## V2HfC2 (C2)
GGA-PBEsol results
formation energy per atom: -0.54 eV atom⁻¹

## Al2CoMn (P4/mmm)
GGA-PBEsol results
orbital moment m_orb of the most strongly magnetic element: 0.020 Bohr magnetons

## TaGaBa2O6 (Fm-3m)
PET-MAD-S 1.6 (machine-learned potential) results
remark: without LO-TO splitting
ω_max(Γ): 783 cm-1

## AlFe3SiGe (P4/mmm)
TASK results
density of states within about 0.4 eV of the Fermi energy: 0.574 states/eV per atom

## ZnMg5 (Amm2)
GGA-PBEsol results
volume: 20.7 Å^3/atom

## AlMn4C2As (P-6m2), FM
r²SCAN results
formation energy per atom: -0.14 eV atom⁻¹

## PbAlZn4Y4 (P4/m), (100) plane strained biaxially by -0.8%
GGA-PBEsol results
density of states within about 0.2 eV of the Fermi energy: 0.675 states/eV per atom
strain energy Es: 1.240 meV atom⁻¹
⟨σ∥⟩ (tension positive): -1.151 GPa

## HfCo2Al5 (I4/mmm)
PET-OMat-S (machine-learned potential) results
formation energy per atom: -0.50 eV atom⁻¹

## HfZr2Pt4Ge2Si2 (Immm)
r²SCAN results
θD from elastic constants: 344.0 K

## Cd5Sn3 (P4/mmm)
HSEsol results
density of states within about 0.2 eV of the Fermi energy: 0.343 states/eV per atom

## Ni4PdPt3 (Pmm2)
HSE results
net magnetization: 0.69 μB/atom

## ZrCrPt6 (P4/mmm), on the lattice of VCrPt6
GGA-PBEsol results
remark: doubtful
E_MCA (positive: easy axis, negative: easy plane): 0.011 meV atom⁻¹

## tungsten diarsenide (WAs2) (C2/m), (100) plane strained biaxially by +1.2%
GGA-PBEsol results
volume: 17.0 Å^3/atom

## Cu3V (Pm-3m)
r2SCAN+rVV10 results
net magnetization: 0.83 μB/atom

## NiPt5Mn4 (P4/mmm), at 1.5 gigapascals
r²SCAN results
a-axis lattice constant: 2.891 Å
length of lattice vector c: 17.39 Å
theoretical density: 14.33 g cm⁻³
mean NN distance: 2.673 Å
average of the 12 shortest interatomic distances from the Mn site: 2.765 Å

## Gd3S2F4 (I4/mmm), +3% uniaxial strain along [001]
GGA-PBEsol results
a-axis lattice constant: 3.840 Å
length of lattice vector c: 19.92 Å
theoretical density: 6.918 g cm⁻³
mean NN distance: 2.521 Å
d_min(Gd–first shell): 2.339 Å
d_max from Gd to its first coordination shell: 2.826 Å